Task: estimate the DFT (LDA) result for GeTe2 [Pbcn, No. 60] (+2.25% shear deformation between [100] and [001]).
Answer: energy relative to the unstrained cell 0.979 meV/atom and shear stress 0.505 GPa

Task: estimate the DFT-PBEsol result for rutile-type ZrO2 [P42/mnm] (+3% biaxial strain in the (001) plane, other dimensions held).
Answer: energy relative to the unstrained cell 27.57 meV/atom and mean in-plane stress, positive in tension 11.13 GPa

Q: What does DFT-r2SCAN give for Ga4P2AsSb [P3m1] (+2% uniaxial strain along [1-100], other dimensions held)?
A: The energy relative to the unstrained cell is 3.536 meV/atom and the uniaxial stress, positive in tension is 2.489 GPa.

Task: estimate the EAM (force field) result for Ag2Au [I4/mmm, No. 139] (biaxial ε∥ = +2%, (001) plane).
Answer: energy relative to the unstrained cell 3.562 meV/atom and mean in-plane stress, positive in tension 1.578 GPa

Task: estimate the PET-OMat-S (machine-learned potential) result for 27R-SiC [R3m] (-2% uniaxial strain along [0001]).
Answer: energy relative to the unstrained cell 7.121 meV/atom and uniaxial stress, positive in tension -10.93 GPa

Task: estimate the DFT-PBEsol result for Cu4K4S3Se [Imm2, No. 44] (biaxial ε∥ = -2.4%, (010) plane).
Answer: energy relative to the unstrained cell 13.30 meV/atom and mean in-plane stress, positive in tension -4.337 GPa

Task: estimate the rigid-ion Morse (force field) result for rutile GeO2 [P42/mnm, No. 136] (uniaxial strain ∥ [110]: +2.4%).
Answer: energy relative to the unstrained cell 6.845 meV/atom and uniaxial stress, positive in tension 9.405 GPa

Task: estimate the MACE-MPA-0 (machine-learned potential) result for PtRu [P4/mmm, No. 123] (+1.8% shear deformation between [100] and [001]).
Answer: energy relative to the unstrained cell 2.973 meV/atom and shear stress 3.612 GPa